Within HISS, Ag replacing Zr (AgZr) in m-zirconium(IV) oxide (spin magnetic moments of 1 and 0 μB in charge states -2 and -3, respectively) (remark: the host also self-traps holes; such barriers missed their lab check, and real ones can be far lower) is found to have a Marcus barrier for hole capture in charge state -3 of 0.78 eV.